According to DFT (r2SCAN), Ba2ZnGa (P2_1/m, monoclinic) has a magnetic polarization J of 0.048 T and a spin polarization P at the Fermi energy of 22 %.

According to DFT (r2SCAN), Na2LiB5P2O14 (P2_1/m, monoclinic) has an average electron effective mass of 0.66 m_0.